DFT results

compound	space group	system	functional	remark	⁶⁷Zn isotropic hyperfine interaction A_iso [MHz]	⁶⁷Zn anisotropic hyperfine constant b (A∥ = a + 2b) [MHz]
InGaZnO4 (IGZO)	P2/m	Va_O-Va_In associate, Ga and Zn ordered in rows, charge 0, spin 1/2, on the In site with 6 O at a mean 2.19 Å and the O site with 3 In and 1 Zn at a mean 2.12 Å, about Cs symmetry, nucleus: Zn with 5 O at 1.97 to 2.20 Å, 2.02 Å from the atom with the most spin	r²SCAN on HSE06 geometries	the isotropic part lacks core polarization	-26.6	4.18
wurtzite ZnO	P63mc	F on O's site next to a vacancy of Zn, charge +1, spin 1, about Cs symmetry, nucleus: Zn with 4 O at 1.94 to 2.01 Å, 2.01 Å from the atom with the most spin, mean of 2 alike, the higher in isotropic coupling's size of 2 such	r²SCAN on HSE06 geometries	the isotropic part lacks core polarization	-10.2	-1.10